First-principles data

Formula  Space group  System  Method  Remark  Result
Bi2 I1 O4 Yb1  P4/mmm, No. 123  V_Yb (q = 0), 32-atom cell, μ_i = μ_i(pure element)  TM  doubtful: it includes the strain energy of another functional's geometry  formation energy 11.72 eV
orthorhombic ZnSiN2  -  Sn_Si, 1/8 substitution  MACE-MPA-0 (machine-learned potential)  -  substitution energy 3.99 eV
Ge1 Nb2 Si2 Ta1 Ti3  Amm2, No. 38  -  r2SCAN meta-GGA  -  mass per unit volume 7.375 g/cm3; mean nearest-neighbour (NN) spacing 2.589 Å; a-axis lattice constant 3.553 Å; length of lattice vector b 11.83 Å; unit-cell edge length c 6.849 Å; average distance between Nb and its 11 nearest neighbours 2.879 Å
ordered HfS0.2Se1.8  Cm, No. 8  two-dimensional (2D) nanosheet, 1-layer-thick film  rev-vdW-DF2  -  heat of formation -1.30 eV per atom
La3 N1 Zn1  R-3c, No. 167  (11-20) slab, 10.6 Å slab  r2SCAN meta-GGA  -  WF 2.18 eV
Hf1 O4 W1  I41md, No. 109  -  mBEEF  -  electronic density of states near the Fermi level (within about 0.4 eV) 0.369 states/eV per atom
Pt1 Rh4 Ru5  Pm, No. 6  V_Ru (q = 0) (site 4 of 5), 40-atom simulation cell  r2SCAN meta-GGA  -  average outward breathing displacement of the defect's nearest neighbours -0.019 Å; maximum change in position of a host atom 0.050 Å
Ge2 Sn1  I-4m2, No. 119  Sb_Ge (next to 4 Sn), 1/20 substitution  rev-vdW-DF2  doubtful: it includes the strain energy of another functional's geometry  substitution energy 0.26 eV
Au5 Cu1  P-62m, No. 189  (10-10) slab, 4.2 Å slab  HSEsol  -  electronic density of states near the Fermi level (within about 0.2 eV) 0.195 states/eV per atom
Ir1 Sr2 Zn7  P-4m2, No. 115  V_Sr (q = 0), 30-atom simulation cell  r2SCAN meta-GGA  -  electronic density of states near the Fermi level (within about 0.4 eV) 0.473 states/eV per atom
Br6 Mg2 Ni1  C2/m, No. 12  -  rVV10  doubtful  conduction-band effective mass 1.51 m₀
C1 S1 Sc2  P63/mmc, No. 194  (11-20) slab, 8.5 Å slab  r2SCAN meta-GGA  -  ionisation energy 4.20 eV